Computed values

Sr2Pd8P in Amm2 by r²SCAN -> colour CIELAB (L*) 81, colour CIELAB (a*) -2, colour CIELAB (b*) 2, colour CIELAB (C*) 3
SrLaAu2 intermetallic in No. 38 by r²SCAN -> colour CIELAB (L*) 77, colour CIELAB (a*) 1, colour CIELAB (b*) 16, colour CIELAB (C*) 16
lanthanum zirconium niobium nitride LaZrNbN3 in No. 11 by r²SCAN -> colour CIELAB (L*) 65, colour CIELAB (a*) 1, colour CIELAB (b*) -3, colour CIELAB (C*) 3
platinum gallium boride Pt9Ga3B4 in No. 190 by r²SCAN -> colour CIELAB (L*) 76, colour CIELAB (a*) -3, colour CIELAB (b*) 2, colour CIELAB (C*) 4